Simulation summary

Compound & Case & Theory & Remark & Nearest Mo neighbor distance of the Sn solute [Å] & Nearest N neighbor distance of the Sn solute [Å] & net Bader charge of the Sn solute [e] & Voronoi volume of the Sn solute [Å^3] \\
\hline
Sn at the coincidence interface of Mo(110) with N-terminated TiN(111) & most stable site, one solute atom per 0.98 nm², matched at 14:13 surface cells, rotated by 0.8°, TiN strained by 0.2% and -2.7% & r²SCAN & an idealized interface, with no sites tried inside the TiN & 2.74 & 3.76 & -0.25 & 17.2 \\